amorphous SiO₁.₅₃N₀.₃₁₃ by HSE (remark: a learned potential made the glass) → calculated gap with tail states 5.22 eV
amorphous 39Al₂O₃·23.6Sc₂O₃·37.4SiO₂ by HSE (remark: a learned potential made the glass) → calculated gap with tail states 5.69 eV
amorphous Al₀.₅₁Si₀.₄₉O₁.₁₆₃N₀.₃₈₈ by HSE (remark: a learned potential made the glass) → calculated gap with tail states 4.53 eV
amorphous 60.1SiO₂·24.5La₂O₃·15.4Ta₂O₅ by HSE (remark: a learned potential made the glass) → calculated gap with tail states 5.36 eV
amorphous SiO₁.₃₈₁N₀.₄₁₃ by HSE (remark: a learned potential made the glass) → calculated gap with tail states 4.68 eV
amorphous Si₀.₇Sr₀.₃O₁.₁₃₃N₀.₃₇₈ by HSE (remark: a learned potential made the glass) → calculated gap with tail states 4.45 eV
amorphous Si₀.₅₈Ta₀.₂₈Y₀.₁₄O₁.₁₂₃N₀.₆₃₂ by HSE (remark: a learned potential made the glass) → calculated gap with tail states 3.63 eV
amorphous 55.6SrO·33.3SiO₂·11.1Al₂O₃ by HSE (remark: a learned potential made the glass) → calculated gap with tail states 5.06 eV